DFT results

At the hybrid DFT (HSE06) level, Hf on C's site in C (Fd-3m) (charge +1, spin 1/2, about Cs symmetry, nucleus: C with 4 C at 1.51 to 1.55 Å, 2.22 Å from the atom with the most spin, mean of 2 alike) shows an A_iso(¹³C) of 26.6 MHz, a ¹³C anisotropic hyperfine parameter b (A∥ = a + 2b) of 4.73 MHz, a net spin within the atom's Voronoi cell of 0.035 electrons, an integrated s spin density inside the atomic PAW sphere of 0.004 electrons and an integrated p spin density inside the atomic PAW sphere of 0.022 electrons. At the PBEsol on HSE06 geometries level, a phosphorus dopant on a silicon site neighboring antisite carbon on the silicon sublattice in 4H-SiC (4H polytype, charge 0, spin 1/2, on the quasi-cubic site of Si and the quasi-cubic site of Si, about C1 symmetry, nucleus: C with 1 P at 1.71 Å and 2 Si at 1.82 to 1.83 Å, 2.64 Å from the atom with the most spin) (remark: this charge is never the stable one) shows an A_iso(¹³C) of 43.4 MHz, a ¹³C anisotropic hyperfine parameter b (A∥ = a + 2b) of 3.73 MHz and a net spin within the atom's Voronoi cell of 0.046 electrons.